Crystal & Symmetry & System & Theory & Height of the lowest empty d state above the conduction band bottom from one-shot GW on top of HSE06 [eV] \\
\hline
Fe$_{3}$In$_{2}$O$_{6}$ & P-1 & start: HSE06 & spin-polarised G₀W₀@HSE06 & 2.72 \\